formula; space group; case; method; change in volume [%]
tetragonal MnCo3Pt2Ni2; P-4m2, no. 115; external pressure of 16 GPa; r2SCAN; -6.343